{"compound": "LaGeSn", "space_group": "I-4m2", "method": "GGA-PBE", "volume per atom [Å³ per atom]": 27.8}
{"compound": "CdHgZn2Te4", "space_group": "P3m1", "system": "1 + 1 superlattice", "method": "DFT-LDA", "bulk modulus K [GPa]": 49}
{"compound": "CoCu", "space_group": "P4/mmm", "system": "3 + 3 superlattice", "method": "GGA-PBE", "ρ0λ averaged over transport directions [10⁻¹⁶ Ω m²]": 7.216, "resistivity–mean free path product in the basal plane [10⁻¹⁶ Ω m²]": 6.785, "ρλ product along [001] [10⁻¹⁶ Ω m²]": 8.264}
{"compound": "Cs2CdPbBr3Cl3", "space_group": "R3m", "system": "1 + 1 superlattice", "method": "GGA-PBE", "remark": "doubtful", "CBM effective mass [m_0]": 0.29}
{"compound": "TiNbSiGe", "space_group": "Pmm2", "method": "RPBE", "electronic DOS in a window of about ±0.4 eV centered on the Fermi energy [states/eV per atom]": 0.592}
{"compound": "GaSe", "system": "two-dimensional structure, two layers, turned 180°, Se over Ga", "method": "revPBE+D3(BJ)", "bilayer binding energy [J/m2]": 0.462}
{"compound": "MgCdHg2Te4", "space_group": "Pc", "system": "2 + 2 superlattice", "method": "GGA-PBEsol", "volume per atom [Å³ per atom]": 34.3}
{"compound": "Sn2SSe", "space_group": "Pmn21", "method": "rVV10", "unit cell dimension a [angstrom]": 4.156, "length of lattice vector b [angstrom]": 11.70, "c-axis length [angstrom]": 4.521, "D_calc [g/cm3]": 5.263, "mean nearest-neighbour distance [angstrom]": 2.747, "average distance between Sn and its 3 nearest neighbours [angstrom]": 2.767}
{"compound": "ZrWSSe3", "space_group": "P-3m1", "system": "2 + 2 superlattice", "method": "rVV10", "D_calc [g/cm3]": 6.585, "mean nearest-neighbour distance [angstrom]": 2.609, "unit cell dimension a [angstrom]": 3.507, "c-axis length [angstrom]": 25.76, "average distance between Zr and its 6 nearest neighbours [angstrom]": 2.636, "average distance between W and its 6 nearest neighbours [angstrom]": 2.607}
{"compound": "MoWS3Se", "space_group": "P3m1", "system": "2 + 2 superlattice", "method": "GFN1-xTB (tight binding)", "CBM effective mass [m_0]": 0.86}
{"compound": "AgCu3Ni2Al2", "space_group": "Pmm2", "method": "r²SCAN", "electronic DOS in a window of about ±0.4 eV centered on the Fermi energy [states/eV per atom]": 0.440}
{"compound": "InI", "space_group": "Cmcm", "method": "GGA-PBEsol", "CBM effective mass [m_0]": 0.19}